We ran hybrid DFT (HSE06) on Ge on Si's site next to N on O's site in α-quartz SiO2 [P3221] (charge +1, spin 1, about C1 symmetry, nucleus: O with 2 Si at 1.58 to 1.64 Å, 2.6 Å from the atom with the most spin) and found that its p-orbital spin population in the atom's PAW sphere is 0.058 electrons.

We ran hybrid DFT (HSE06) on the Sb_Al defect in corundum (alumina) (charge -3, spin 1/2, about C1 symmetry, nucleus: O with 3 Al at 1.80 to 1.86 Å and 1 Sb at 2.12 Å, 2.12 Å from the atom with the most spin) (remark: this charge is never the stable one) and found that its p-orbital spin population in the atom's PAW sphere is 0.045 electrons.